Task: estimate the DLPNO-CCSD(T)/CBS//B3LYP-D4 plus ωB97M-V/SMD solvation result for HF2⁻ attack on SiH(SiH3)2-H (a cluster representing silicon) with Si–H cleavage in water (microsolvated with 1 extra H2O, 1 mol·L⁻¹ etchant, associative (via adduct)) (remark: this method missed its lab check; the change with temperature is unreliable; rough, as its top isn't a saddle; with so few waters the barrier may be far off).
Answer: log10 of the Eyring rate constant per bond (s⁻¹) at 80 °C and 1 M etchant -1.9

Task: estimate the PBE0-D3(BJ)/SMD//B3LYP-D4 result for the reaction of HF2⁻(aq) with the low-k SiOCH model cluster Si(CH3)(OH)2-OSiH3 that cleaves the Si–O bond (microsolvated with 1 extra H2O, 1 mol·L⁻¹ etchant, associative (via adduct)) (remark: this method missed its lab check; the change with temperature is unreliable; with so few waters the barrier may be far off).
Answer: log10 of the Eyring rate constant per bond (s⁻¹) at 80 °C and 1 M etchant 2.6

Task: estimate the LC-ωPBE-D3(BJ)/SMD//B3LYP-D4 result for the aqueous-phase reaction of NH2O⁻ with SiH2(OH)-SiH3 (Si cluster model) that breaks the Si-Si bond (microsolvated by 3 extra waters, 1 mol/L etchant, associative route) (remark: this method missed its lab check; the change with temperature is unreliable).
Answer: log10 of the Eyring rate constant per bond (s⁻¹) at 80 °C and 1 M etchant 6.3

Q: What does LC-ωPBE-D3(BJ)/SMD//B3LYP-D4 give for the aqueous cleavage of the Ge-Si bond of GeH2-Si on an edge of a ten-atom cage cut from silicon and capped with H, as on a (100) face, with Si elsewhere (a cluster model of SiGe) by HF2⁻ (3 additional explicit water molecules, 1 M etchant, direct pathway without adduct formation) (remark: this method missed its lab check; the change with temperature is unreliable; ωB97M-V's barriers for Ge and SiGe are far above those from measured etch rates)?
A: The log10 of the Eyring rate constant per bond (s⁻¹) at 80 °C and 1 M etchant is -14.0.

Task: estimate the DLPNO-CCSD(T)/CBS//B3LYP-D4 plus ωB97M-V/SMD solvation result for the aqueous cleavage of the Si-Si bond of Si(SiH3)(OH)2-SiH3 (a cluster model of silicon) by HF2⁻ (2 further explicit waters, etchant at 1 mol/L, associative path) (remark: this method missed its lab check; the change with temperature is unreliable).
Answer: log10 of the Eyring rate constant per bond (s⁻¹) at 80 °C and 1 M etchant 2.7

Task: estimate the LC-ωPBE-D3(BJ)/SMD//B3LYP-D4 result for the cleavage of the Si–O bond by aqueous HF2⁻ in the Si(OSiH3)(OH)2-OSiH3 cluster model of SiO2 (no added explicit water, 1 mol L⁻¹ etchant, associative reaction path) (remark: this method missed its lab check; the change with temperature is unreliable; with so few waters the barrier may be far off).
Answer: log10 of the Eyring rate constant per bond (s⁻¹) at 80 °C and 1 M etchant 5.5

Q: What does ωB97M-V/C-PCM//B3LYP-D4 give for the oxidation by aqueous H2O2 plus NH3 of the Si-Si back bond of SiH2-Si on an edge of an H-capped Si10 cluster ((100) model) (1 mol dm⁻³ preassociated etchant, 3 further water molecules treated explicitly, oxidation in more than one elementary step) (remark: this method missed its lab check; the change with temperature is unreliable)?
A: The log₁₀(k_TST/s⁻¹) per bond (80 °C, [preassociated etchant] = 1 M) is -2.0.

Q: What does ωB97M-V/C-PCM//B3LYP-D4 give for the silicon nitride wet-etch step in which water, aided by NH3, cleaves the Si-N bond of the model cluster SiH(OH)2-NHSiH3 in aqueous solution (microsolvated by 3 extra waters, 1 mol/L etchant, associative route) (remark: this method missed its lab check; the change with temperature is unreliable; ωB97M-V's Si-N barriers are far below those from measured etch rates)?
A: The log10 of the Eyring rate constant per bond (s⁻¹) at 80 °C and 1 M etchant is 2.1.

Task: estimate the LC-ωPBE-D3(BJ)/SMD//B3LYP-D4 result for the cleavage of the Ge–O bond by aqueous OH⁻ in the Ge(OGeH3)2(OH)-OGeH3 cluster model of GeO2 (microsolvated by 3 extra waters, 1 mol/L etchant, associative route) (remark: this method missed its lab check; the change with temperature is unreliable).
Answer: log10 of the Eyring rate constant per bond (s⁻¹) at 80 °C and 1 M etchant 4.3

Q: What does r2SCAN-D4/SMD//B3LYP-D4 give for the aqueous cleavage of the Si-N bond of Si(NH2)2(OH)-N(SiH3)2 (a cluster model of silicon nitride) by F⁻ with NH4⁺ (3 further explicit waters, etchant at 1 mol/L, its parts already together, associative path) (remark: this method missed its lab check; the change with temperature is unreliable; probably overstates the barrier, as another protonated group would leave first; ωB97M-V's Si-N barriers are far below those from measured etch rates)?
A: The log₁₀(k_TST/s⁻¹) per bond (80 °C, [preassociated etchant] = 1 M) is 3.3.

Task: estimate the PBE0-D3(BJ)/SMD//B3LYP-D4 result for the aqueous cleavage of the Si-O bond of Si(OSiH3)(CH3)2-OSiH3 (a cluster model of a low-k organosilicate) by water (helped by NH3) (3 further explicit waters, etchant at 1 mol/L, associative path) (remark: this method missed its lab check; the change with temperature is unreliable).
Answer: log10 of the Eyring rate constant per bond (s⁻¹) at 80 °C and 1 M etchant -1.8

Q: What does r2SCAN-D4/SMD//B3LYP-D4 give for the cleavage of the Si-N bond in Si(NHSiH3)2(OH)-NHSiH3 (Si3N4 cluster model) by aqueous F⁻ in the presence of NH4⁺ (reactants plus 3 explicit H2O, preformed etchant complex conc. 1 M, associative mechanism) (remark: this method missed its lab check; the change with temperature is unreliable; ωB97M-V's Si-N barriers are far below those from measured etch rates)?
A: The log₁₀(k_TST/s⁻¹) per bond (80 °C, [preassociated etchant] = 1 M) is 4.9.

Task: estimate the PBE0-D3(BJ)/SMD//B3LYP-D4 result for the aqueous cleavage of the Si-H bond of Si(OSiH3)(SiH3)2-H (a cluster model of silicon's native oxide) by acid hydrolysis with H3O⁺ (3 additional explicit water molecules, 1 M etchant, direct pathway without adduct formation) (remark: this method missed its lab check; the change with temperature is unreliable; a structure keeps a stray imaginary mode; probably too high, as the hydronium must stay beside the bond).
Answer: log10 of the Eyring rate constant per bond (s⁻¹) at 80 °C and 1 M etchant -6.6 and log10 of the Eyring rate constant per bond (s⁻¹) at 160 °C and 1 M etchant -4.9

Task: estimate the PBE0-D3(BJ)/SMD//B3LYP-D4 result for Sn-O scission by HF(aq) in Sn(CH3)(OH)2-OSn(OH)2CH3 (Sn-oxo resist cluster model) (microsolvated by 3 extra waters, 1 mol/L etchant, metal binds the entering ligand first) (remark: this method missed its lab check; the change with temperature is unreliable; the metal has fewer neighbors than in many solids, so may react far more easily than its film; the metal may hold too few waters; ωB97M-V's barriers on metals are below measured ones; forms with a further bridge, which can be much lower, were left out).
Answer: log10 of the Eyring rate constant per bond (s⁻¹) at 80 °C and 1 M etchant 9.4

Q: What does DLPNO-CCSD(T)/CBS//B3LYP-D4 plus ωB97M-V/SMD solvation give for aqueous-phase Si-H bond rupture in the silicon model Si(SiH3)2F-H by H3O⁺-driven acid hydrolysis (microsolvated by 3 extra waters, 1 mol/L etchant, associative route) (remark: this method missed its lab check; the change with temperature is unreliable; probably too high, as the hydronium must stay beside the bond)?
A: The log10 of the Eyring rate constant per bond (s⁻¹) at 80 °C and 1 M etchant is -6.4 and the log10 of the Eyring rate constant per bond (s⁻¹) at 160 °C and 1 M etchant is -4.6.

Task: estimate the ωB97M-V/C-PCM//B3LYP-D4 result for the hydrolysis of the Si-Si bond in SiH(SiH3)2-SiH3 (a cluster model of silicon) in aqueous solution (adduct-free direct route in pure H₂O, 4 explicit waters in addition to the reactants) (remark: this method missed its lab check; the change with temperature is unreliable).
Answer: decadic logarithm of the Eyring–Polanyi rate per bond in s⁻¹ at 80 °C in neat water -12.3 and decadic logarithm of the Eyring–Polanyi rate per bond in s⁻¹ at 160 °C in neat water -9.3

Q: What does ωB97M-V/C-PCM//B3LYP-D4 give for the aqueous cleavage of the Si-Br bond of Si(SiH3)3-Br (a cluster model of silicon after a halogen's etch) by HF2⁻ (no further explicit waters, etchant at 1 mol/L, associative path) (remark: this method missed its lab check; the change with temperature is unreliable; rough, as its top isn't a saddle; with so few waters the barrier may be far off)?
A: The log10 of the Eyring rate constant per bond (s⁻¹) at 80 °C and 1 M etchant is 8.3.

Task: estimate the LC-ωPBE-D3(BJ)/SMD//B3LYP-D4 result for the aqueous cleavage of the Si-N bond of Si(OH)2F-NHSiH3 (a cluster model of silicon nitride) by HO2⁻ (keeping its O-O bond) (3 further explicit waters, etchant at 1 mol/L, associative path) (remark: this method missed its lab check; the change with temperature is unreliable; ωB97M-V's Si-N barriers are far below those from measured etch rates).
Answer: log10 of the Eyring rate constant per bond (s⁻¹) at 80 °C and 1 M etchant 6.1

Task: estimate the PBE0-D3(BJ)/SMD//B3LYP-D4 result for the aqueous-phase hydrolysis of the In-Sb linkage by water in the In(OH)2(H2O)-SbH2 cluster representing InSb (3 extra explicit H2O, pure water, hydrolysis reaction) (remark: this method missed its lab check; B3LYP-D4 and ωB97M-V disagree, so the saddle may be misplaced; the metal has fewer neighbors than in many solids, so may react far more easily than its film; the metal may hold too few waters; ωB97M-V's barriers on metals are below measured ones).
Answer: decadic logarithm of the Eyring–Polanyi rate per bond in s⁻¹ at 25 °C in neat water -10.6

Task: estimate the DLPNO-CCSD(T)/CBS//B3LYP-D4 plus ωB97M-V/SMD solvation result for the aqueous-phase hydrolysis of the Ge-Si linkage by water in the GeH2(SiH3)-SiH3 cluster representing SiGe (adduct-free direct route in pure H₂O, 2 explicit waters in addition to the reactants) (remark: this method missed its lab check; the change with temperature is unreliable; ωB97M-V's barriers for Ge and SiGe are far above those from measured etch rates).
Answer: decadic logarithm of the Eyring–Polanyi rate per bond in s⁻¹ at 80 °C in neat water -22.1 and decadic logarithm of the Eyring–Polanyi rate per bond in s⁻¹ at 160 °C in neat water -17.0

Q: What does LC-ωPBE-D3(BJ)/SMD//B3LYP-D4 give for silicon cluster SiH2(SiH3)-H: Si-H cleavage by aqueous F⁻ with NH4⁺ (reactants plus 3 explicit H2O, preformed etchant complex conc. 1 M, associative mechanism) (remark: this method missed its lab check; the change with temperature is unreliable)?
A: The log₁₀(k_TST/s⁻¹) per bond (80 °C, [preassociated etchant] = 1 M) is -2.7.

Q: What does r2SCAN-D4/SMD//B3LYP-D4 give for Si-C bond breaking by HF in the water-solvated Si(CH3)(OH)2-CH3 cluster model of a low-permittivity organosilicate (3 additional explicit water molecules, 1 M etchant, dissociative pathway) (remark: this method missed its lab check; the change with temperature is unreliable)?
A: The log10 of the Eyring rate constant per bond (s⁻¹) at 80 °C and 1 M etchant is -10.2.

Q: What does LC-ωPBE-D3(BJ)/SMD//B3LYP-D4 give for the aqueous cleavage of the Si-H bond of Si(OH)-H on an edge of a ten-atom cage cut from silicon and capped with H, as on a (100) face (a cluster model of silicon) by HF2⁻ with NH4⁺ (3 extra explicit H2O, [preassociated etchant] = 1 M, direct route, no adduct) (remark: this method missed its lab check; the change with temperature is unreliable)?
A: The log₁₀(k_TST/s⁻¹) per bond (80 °C, [preassociated etchant] = 1 M) is -2.7.

Q: What does PBE0-D3(BJ)/SMD//B3LYP-D4 give for the aqueous oxidation of the Ge-Si bond of GeH2-Si on an edge of a ten-atom cage cut from silicon and capped with H, as on a (100) face, with Si elsewhere (a cluster model of SiGe) by H2O2 (3 more waters included explicitly, 1 mol dm⁻³ etchant, oxidation proceeds stepwise) (remark: this method missed its lab check; the change with temperature is unreliable; ωB97M-V's barriers for Ge and SiGe are far above those from measured etch rates)?
A: The log10 of the Eyring rate constant per bond (s⁻¹) at 80 °C and 1 M etchant is -6.4.